1. Nb₃Co₂Al₃ (space group P6̄2m): DFT-PBEsol elastic constant C13 134.8 GPa, elastic constant C33 225.7 GPa, elastic constant C44 94.89 GPa, largest spin moment on one atom 0.602 μB, Poisson's ratio (Hill average) 0.302, longitudinal speed of sound in a polycrystal 6.422 km/s
2. MgLaAgP₂ (space group P3m1): DFT-r2SCAN elastic constant C13 45.12 GPa, elastic constant C33 136.6 GPa, elastic constant C44 42.00 GPa, Poisson's ratio (Hill average) 0.250, longitudinal speed of sound in a polycrystal 5.255 km/s, transverse speed of sound in a polycrystal 3.035 km/s
3. ordered Ba₀.₈Ca₀.₂Te (space group R3̄m): DFT-PBEsol elastic constant C13 25.67 GPa, elastic constant C33 50.37 GPa, elastic constant C44 27.46 GPa, Poisson's ratio (Hill average) 0.266, longitudinal speed of sound in a polycrystal 3.362 km/s, transverse speed of sound in a polycrystal 1.897 km/s
4. BeMg₃TeS₃ (space group R3m): DFT-PBEsol elastic constant C13 41.05 GPa, elastic constant C33 97.36 GPa, elastic constant C44 17.95 GPa, Poisson's ratio (Hill average) 0.336, longitudinal speed of sound in a polycrystal 5.507 km/s, transverse speed of sound in a polycrystal 2.737 km/s
5. NbAuAl2 (space group P4/mmm): DFT-PBEsol elastic constant C13 126.7 GPa, elastic constant C33 185.5 GPa, elastic constant C44 56.17 GPa, Drude plasma energy (mean over directions) 4.826 eV, Drude plasma energy (in the basal plane) 4.536 eV, Drude plasma energy (along c) 5.357 eV
6. ZrInSeS (space group R3m): DFT-PBEsol elastic constant C13 16.62 GPa, elastic constant C33 66.26 GPa, elastic constant C44 14.53 GPa, Drude plasma energy (mean over directions) 3.649 eV, Drude plasma energy (in the basal plane) 4.138 eV, Drude plasma energy (along c) 2.385 eV
7. ordered Mg₂NCl₀.₅I₀.₅ (space group R3̄m): DFT-PBEsol elastic constant C13 24.30 GPa, elastic constant C33 142.0 GPa, elastic constant C44 26.51 GPa, Poisson's ratio (Hill average) 0.243, longitudinal speed of sound in a polycrystal 6.139 km/s, transverse speed of sound in a polycrystal 3.575 km/s
8. SrInAlTe₄ (space group P4/nbm): DFT-PBEsol elastic constant C13 13.40 GPa, elastic constant C33 61.96 GPa, elastic constant C44 13.69 GPa, Poisson's ratio (Hill average) 0.254, longitudinal speed of sound in a polycrystal 2.938 km/s, transverse speed of sound in a polycrystal 1.687 km/s